Relaxed structures from a DFT study of interstitial H near the interface of SiO2 on the polar faces of Al0.25Ga0.75N

They can include metastable forms and reference structures, such as a clean host or a free molecule. Learned potentials proposed many of the starting structures, and made any amorphous part.

A periodic cell (Al20Ga59H7N75O73Si33, net moment 1 μB), relaxed in r2SCAN:
267
Lattice="11.4786 0 0 -0.4415 11.4701 0 0.8757 -0.6175 24.9292" pbc="T T T"
N 2.281 8.851 0.401
N 8.468 7.2 0.473
N 9.376 4.169 0.637
N 5.403 7.944 0.64
N 4.615 11.067 0.606
N 6.218 4.901 0.702
N 3.277 5.726 0.676
N 0.132 6.455 0.656
N 1.873 0.424 0.819
N 7.203 1.912 0.84
N 1.012 3.405 0.811
N 10.735 9.574 0.81
N 7.77 10.339 0.809
N 10.362 1.145 0.892
N 4.103 2.695 0.901
Ga 8.009 5.417 1.233
Ga 1.891 7.032 1.235
Ga 10.272 7.722 1.213
Ga 4.066 9.285 1.215
Ga 3.72 0.859 1.321
Ga 11.127 4.709 1.31
Al 4.997 6.182 1.348
Ga 7.198 8.528 1.295
Al 1.03 10.072 1.261
Ga 6.798 0.103 1.377
Al 0.579 1.669 1.433
Ga 8.996 2.407 1.38
Ga 2.761 3.986 1.401
Al 9.472 10.868 1.417
Ga 5.882 3.178 1.473
N 11.137 4.698 3.246
N 7.999 5.455 3.207
N 4.976 6.226 3.241
N 1.942 7.019 3.211
N 10.242 7.728 3.177
N 7.124 8.496 3.228
N 4.074 9.231 3.191
N 1.072 9.994 3.164
N 6.744 0.1 3.294
N 3.696 0.864 3.264
N 0.6 1.655 3.288
N 8.941 2.417 3.313
N 2.78 4.006 3.324
N 9.412 10.807 3.276
N 5.873 3.215 3.376
Ga 10.746 9.509 3.839
Ga 1.915 0.337 3.867
Ga 10.292 1.137 3.906
Ga 4.089 2.667 3.941
Ga 1 3.449 3.928
Ga 9.361 4.22 3.906
Al 6.284 4.983 3.905
Al 3.23 5.756 3.888
Ga 0.131 6.487 3.854
Ga 8.481 7.227 3.87
Al 5.391 7.992 3.854
Al 2.345 8.764 3.858
Ga 7.633 10.28 3.907
Ga 4.538 11.026 3.912
Ga 7.178 1.893 3.959
N 1.893 0.348 5.796
N 10.27 1.126 5.826
N 9.401 4.224 5.843
N 6.28 4.975 5.792
N 3.191 5.761 5.782
N 0.148 6.456 5.812
N 8.476 7.246 5.81
N 5.369 8.027 5.753
N 2.361 8.74 5.766
N 10.723 9.516 5.77
N 7.572 10.315 5.843
N 7.144 1.849 5.882
N 4.07 2.656 5.868
N 0.956 3.459 5.85
N 4.549 11.011 5.861
Ga 0.565 1.636 6.447
Ga 8.935 2.41 6.445
Al 11.14 4.707 6.442
Al 1.887 6.989 6.408
Ga 10.258 7.741 6.43
Al 4.09 9.253 6.438
Ga 1.008 10.028 6.422
Ga 9.382 10.792 6.419
Al 6.715 0.094 6.468
Ga 3.652 0.847 6.477
Ga 5.85 3.195 6.495
Ga 2.74 3.97 6.459
Ga 8.033 5.466 6.507
Ga 4.964 6.246 6.5
Ga 7.132 8.508 6.477
N 11.132 4.677 8.32
N 1.883 6.968 8.294
N 4.12 9.222 8.336
N 9.366 10.784 8.335
N 6.695 0.111 8.352
N 3.61 0.883 8.428
N 0.579 1.593 8.372
N 8.917 2.399 8.354
N 5.808 3.228 8.442
N 2.768 3.927 8.392
N 10.22 7.754 8.357
N 7.086 8.479 8.425
N 0.993 10.085 8.355
N 7.978 5.437 8.45
N 5.007 6.235 8.482
Ga 0.081 6.477 8.936
Ga 2.308 8.776 8.937
Al 1.859 0.35 8.994
Ga 10.244 1.11 8.95
Ga 7.153 1.905 9.022
Al 4.064 2.678 8.961
Ga 0.981 3.4 9.024
Ga 9.367 4.173 9.022
Ga 10.698 9.532 9.02
Ga 7.594 10.286 8.977
Ga 4.506 11.017 9.015
Ga 3.213 5.705 9.056
Ga 8.465 7.233 9.085
Al 5.374 7.998 9.126
Al 6.269 4.951 9.151
N 4.039 2.691 10.815
N 11.589 6.506 10.85
N 2.283 8.73 10.84
N 1.849 0.387 10.891
N 10.226 1.129 10.851
N 9.384 4.108 10.935
N 10.661 9.554 10.95
N 7.592 10.302 10.887
N 7.203 1.905 10.954
N 0.946 3.33 10.96
N 3.144 5.736 11.047
N 8.473 7.221 11.017
N 4.452 10.983 11.012
N 6.267 4.927 11.118
N 5.324 8.043 11.077
Al 1.822 7.006 11.247
Ga 3.633 0.912 11.304
Ga 6.698 0.118 11.526
Al 0.484 1.558 11.507
Ga 11.159 4.697 11.504
Ga 9.344 10.829 11.471
Al 8.958 2.368 11.555
Ga 5.785 3.074 11.617
Ga 7.168 8.532 11.64
Ga 2.696 3.888 11.676
Ga 8.124 5.41 11.696
Ga 10.258 7.763 11.699
Al 3.914 9.23 11.668
Ga 0.966 10.041 11.703
Ga 4.931 6.229 11.822
O 11.671 1.064 13.145
O 5.275 2.124 13.136
H 2.763 3.769 13.197
O 11.413 5.158 13.241
H 10.444 7.852 13.215
O 3.156 9.035 13.248
O 6.886 -0.116 13.289
O 9.228 2.144 13.258
O 8.723 5.289 13.409
O 7.542 8.895 13.402
O 4.954 6.22 13.667
O 9.063 11.054 13.699
Si 10.262 1.109 13.931
Si 7.498 10.383 13.996
Si 10.128 5.248 14.197
Si 5.361 2.341 14.729
Si 3.189 9.156 14.857
O 6.468 3.527 14.955
Si 4.327 6.318 15.148
O 4.249 10.35 15.056
O 3.855 2.685 15.227
O 10.261 4.002 15.228
O 10.172 6.545 15.213
O 3.125 5.214 15.3
O 10.655 1.454 15.467
O 3.654 7.749 15.454
O 6.941 10.408 15.531
O 5.854 1.117 15.676
O 1.269 3.205 15.67
O 1.828 9.481 15.728
Si 2.796 3.725 15.846
Si 5.457 10.992 15.882
Si 11.176 2.926 15.977
O 7.937 5.476 16.082
Si 7.294 3.977 16.259
O 5.37 6.234 16.42
Si 9.072 6.627 16.374
O 8.644 8.202 16.576
O 10.873 9.674 16.672
O 8.343 2.87 16.802
Si 0.95 9.391 17.085
O 3.071 3.763 17.432
Si 9.439 9.367 17.384
O 5.088 10.566 17.416
O 6.219 4.064 17.488
O 10.824 3.005 17.576
O 8.531 10.691 17.698
Si 5.803 5.585 17.846
O 9.655 6.211 17.836
O 1.053 7.962 17.903
Si 9.293 2.894 18.124
O 1.45 10.547 18.152
O 7.095 6.194 18.669
Si 3.204 4.625 18.765
O 4.525 5.565 18.833
Si 5.443 -0.3 18.882
O 1.925 5.599 18.924
O 9.857 8.874 18.88
Si 8.514 0.049 19.035
O 4.475 0.998 18.963
O 9.119 1.532 18.97
Si 8.638 5.728 19.003
O 8.835 4.117 19.103
Si 1.468 7.113 19.23
O 6.926 0.155 19.295
Si 1.644 -0.365 19.659
O 2.092 1.173 19.885
O 3.347 3.463 19.88
O 2.763 7.883 19.866
Si 3.552 1.876 19.984
O 4.525 9.993 19.985
O 11.144 10.915 20.076
Si 9.963 9.821 20.192
O 11.756 6.935 20.343
O 8.622 10.703 20.334
O 9.102 6.432 20.379
Si 3.255 9.169 20.682
O 2.067 10.253 20.738
Si 10.351 7.14 21.116
O 10.179 8.735 21.349
H 5.211 10.659 21.331
O 4.357 1.766 21.392
O 5.971 -0.245 22.081
O 3.629 8.74 22.21
Si 5.245 1.187 22.557
O 10.219 6.519 22.652
O 6.108 8.655 23.111
O 5.321 4.13 23.209
O 11.482 4.25 23.233
O 1.584 7.298 23.171
O 6.448 1.912 23.315
O 10.189 1.909 23.343
O 8.768 4.09 23.31
O 2.742 4.703 23.3
O 7.422 6.279 23.353
O 8.205 -0.54 23.538
O 1.575 0.902 23.452
O 4.703 6.587 23.464
Si 2.679 8.395 23.52
O 8.712 8.365 23.516
O 4.174 0.521 23.625
Ga 1.169 5.57 23.638
O 1.945 9.86 23.63
O 10.343 10.376 23.577
Ga 7.017 3.741 23.7
Si 8.976 6.787 23.668
Ga 6.06 10.339 23.671
Si 10.196 3.458 23.75
Si 4.192 5.069 23.808
Si 6.153 7.24 23.796
Ga 11.3 0.616 23.851
Si 2.706 -0.071 23.997
Si 8.878 9.884 23.973
H 8.055 1.252 24.745
H 1.914 2.782 24.715
H 11.556 9.05 24.719
H 5.069 2.129 24.82

A periodic cell (Al20Ga59H7N75O73Si33, charge +1), relaxed in HSE06:
267
Lattice="11.4786 0 0 -0.4415 11.4701 0 0.8757 -0.6175 24.9292" pbc="T T T"
N 2.315 8.84 0.439
N 8.499 7.191 0.479
N 4.649 11.067 0.638
N 9.412 4.162 0.674
N 6.249 4.893 0.733
N 3.309 5.719 0.714
N 0.17 6.446 0.701
N 5.43 7.943 0.676
N 10.769 9.569 0.848
N 1.917 0.418 0.856
N 10.396 1.137 0.927
N 7.24 1.906 0.876
N 4.142 2.684 0.93
N 1.048 3.396 0.851
N 7.803 10.337 0.851
Ga 8.041 5.413 1.249
Ga 10.305 7.715 1.237
Ga 4.098 9.285 1.244
Ga 11.164 4.7 1.343
Ga 1.928 7.028 1.271
Ga 7.233 8.52 1.312
Al 1.067 10.064 1.288
Ga 6.832 0.097 1.408
Ga 3.758 0.853 1.357
Ga 9.034 2.401 1.411
Ga 2.802 3.975 1.427
Al 5.031 6.177 1.374
Al 0.614 1.658 1.463
Ga 5.919 3.173 1.502
Al 9.508 10.862 1.451
N 8.045 5.453 3.232
N 1.983 7.016 3.249
N 10.285 7.723 3.208
N 4.117 9.23 3.224
N 1.117 9.987 3.197
N 6.789 0.093 3.328
N 3.741 0.858 3.3
N 0.644 1.644 3.32
N 8.988 2.409 3.348
N 11.181 4.692 3.282
N 5.019 6.223 3.269
N 7.17 8.49 3.253
N 9.458 10.799 3.315
N 5.919 3.209 3.406
N 2.823 3.999 3.354
Ga 1.96 0.329 3.89
Ga 10.339 1.129 3.936
Ga 1.043 3.44 3.947
Ga 9.403 4.215 3.928
Al 6.331 4.98 3.921
Al 3.274 5.753 3.909
Ga 0.174 6.483 3.878
Ga 8.524 7.224 3.895
Al 5.437 7.989 3.872
Al 2.392 8.759 3.889
Ga 10.794 9.502 3.866
Ga 7.678 10.273 3.933
Ga 4.586 11.021 3.938
Ga 7.226 1.885 3.981
Ga 4.135 2.663 3.96
N 1.948 0.342 5.825
N 6.334 4.975 5.812
N 3.242 5.757 5.807
N 0.195 6.453 5.845
N 8.531 7.248 5.842
N 5.425 8.027 5.776
N 2.413 8.74 5.808
N 10.785 9.513 5.808
N 10.329 1.115 5.865
N 7.2 1.844 5.907
N 4.123 2.652 5.889
N 1.005 3.446 5.873
N 9.45 4.217 5.869
N 7.634 10.31 5.879
N 4.607 11.009 5.89
Al 1.936 6.982 6.421
Al 6.776 0.089 6.49
Ga 3.707 0.843 6.487
Ga 0.626 1.625 6.476
Ga 8.992 2.4 6.462
Ga 5.906 3.191 6.496
Ga 2.788 3.962 6.46
Al 11.192 4.697 6.453
Ga 8.088 5.465 6.518
Ga 5.02 6.248 6.502
Ga 10.312 7.744 6.459
Ga 7.184 8.507 6.5
Al 4.152 9.253 6.453
Ga 1.064 10.032 6.457
Ga 9.443 10.783 6.453
N 11.189 4.664 8.334
N 1.936 6.958 8.32
N 6.766 0.107 8.381
N 3.678 0.884 8.435
N 0.656 1.577 8.415
N 8.983 2.383 8.376
N 5.871 3.227 8.445
N 2.816 3.918 8.39
N 10.283 7.769 8.401
N 4.186 9.23 8.361
N 1.073 10.093 8.416
N 9.446 10.766 8.384
N 8.04 5.442 8.466
N 5.067 6.244 8.491
N 7.141 8.48 8.46
Al 4.122 2.676 8.944
Ga 0.123 6.46 8.935
Ga 2.388 8.758 8.908
Al 1.96 0.367 9.047
Ga 10.316 1.101 8.972
Ga 7.213 1.908 9.026
Ga 1.038 3.389 9.038
Ga 9.422 4.164 9.017
Ga 3.284 5.683 9.029
Ga 7.664 10.281 9.001
Ga 4.567 11.039 9.024
Al 6.325 4.951 9.138
Ga 8.521 7.237 9.103
Al 5.429 8.005 9.147
Ga 10.784 9.534 9.073
N 4.089 2.721 10.78
N 2.362 8.683 10.838
N 10.301 1.114 10.873
N 9.435 4.102 10.926
N 0.159 6.482 10.857
N 7.697 10.289 10.917
N 1.991 0.382 10.996
N 7.255 1.91 10.974
N 0.994 3.305 10.982
N 3.207 5.72 11.01
N 8.539 7.237 11.041
N 4.531 11.017 11.011
N 6.313 4.928 11.1
N 5.347 8.074 11.136
N 10.83 9.574 11.069
Al 1.879 6.95 11.163
Ga 6.794 0.107 11.518
Ga 3.8 0.993 11.489
Al 9.024 2.366 11.549
Ga 11.199 4.669 11.519
Ga 9.437 10.828 11.529
Al 0.548 1.534 11.556
Ga 5.821 3.076 11.579
Ga 2.749 3.89 11.648
Al 3.944 9.325 11.64
Ga 1.178 10.042 11.561
Ga 8.161 5.402 11.66
Ga 10.336 7.733 11.732
Ga 7.222 8.535 11.675
Ga 4.972 6.215 11.798
O 5.067 1.981 13.04
O 2.666 9.701 13.097
O 11.705 0.935 13.168
O 9.312 2.129 13.239
H 2.808 3.788 13.173
O 6.922 -0.085 13.289
O 11.368 5.142 13.256
H 10.547 7.848 13.251
O 8.679 5.237 13.379
O 7.528 8.908 13.442
O 4.955 6.074 13.63
O 9.071 11.037 13.731
Si 10.291 1.075 13.947
Si 7.493 10.398 14.025
Si 10.068 5.231 14.185
Si 5.191 2.252 14.65
O 3.229 7.68 14.691
Si 2.965 9.259 14.676
O 6.363 3.392 14.798
O 4.351 10.028 14.914
Si 4.123 6.351 14.978
O 3.722 2.687 15.168
O 10.159 4.003 15.229
O 10.064 6.548 15.167
O 3.003 5.203 15.256
O 10.623 1.454 15.481
O 6.898 10.444 15.545
O 5.592 0.989 15.571
O 1.151 3.22 15.692
Si 2.683 3.727 15.831
O 1.826 9.564 15.789
Si 5.357 10.886 15.828
O 7.728 5.57 15.902
Si 11.063 2.943 16.004
Si 7.107 4.055 16.081
O 5.035 6.562 16.346
Si 8.919 6.654 16.28
O 8.589 8.247 16.517
O 10.854 9.662 16.634
O 8.131 3 16.749
Si 0.906 9.402 17.123
O 5.921 4.252 17.173
Si 9.409 9.385 17.337
O 4.881 10.512 17.339
O 2.955 3.771 17.408
O 10.623 3.042 17.574
O 8.534 10.73 17.626
Si 5.582 5.751 17.672
O 9.448 6.175 17.735
O 1.031 7.949 17.88
Si 9.072 2.964 18.076
O 1.372 10.542 18.206
O 6.907 6.267 18.509
Si 3.107 4.621 18.746
O 4.377 5.625 18.737
Si 5.326 -0.377 18.828
O 9.819 8.915 18.836
Si 8.424 0.053 18.944
O 8.879 1.585 18.879
Si 8.425 5.771 18.921
O 4.413 0.956 18.957
O 1.811 5.565 18.961
O 8.586 4.161 19.07
O 6.835 0.021 19.165
Si 1.366 7.091 19.234
Si 1.592 -0.367 19.718
O 3.341 3.447 19.835
O 2.061 1.165 19.933
O 2.64 7.853 19.909
O 4.433 9.937 19.947
Si 3.528 1.861 19.988
O 11.093 10.915 20.13
Si 9.882 9.851 20.162
O 8.921 6.491 20.276
O 11.595 6.952 20.274
O 8.561 10.761 20.255
Si 3.185 9.135 20.696
O 2.017 10.237 20.777
Si 10.185 7.15 21.042
O 10.011 8.741 21.307
O 4.361 1.765 21.381
H 5.213 10.654 21.351
O 5.98 -0.246 22.081
O 3.608 8.709 22.209
Si 5.245 1.189 22.552
O 10.101 6.501 22.559
O 5.351 4.154 23.236
O 1.593 7.292 23.227
O 6.089 8.659 23.157
O 6.442 1.915 23.313
O 11.474 4.301 23.267
O 2.772 4.687 23.346
O 10.243 1.92 23.376
O 8.785 4.079 23.361
O 7.407 6.277 23.385
O 1.602 0.885 23.505
O 4.697 6.598 23.515
O 8.227 -0.547 23.578
O 4.194 0.517 23.632
Si 2.704 8.376 23.553
O 8.702 8.36 23.573
O 10.361 10.363 23.62
Ga 7.033 3.734 23.724
Ga 1.21 5.561 23.681
Si 8.962 6.777 23.674
O 1.989 9.847 23.684
Ga 6.079 10.351 23.691
Si 10.222 3.464 23.787
Si 4.218 5.07 23.848
Si 6.154 7.245 23.834
Ga 11.325 0.603 23.883
Si 2.74 -0.081 24.035
Si 8.898 9.876 24.017
H 8.096 1.243 24.784
H 5.111 2.103 24.849
H 1.95 2.762 24.757
H 11.59 9.054 24.759
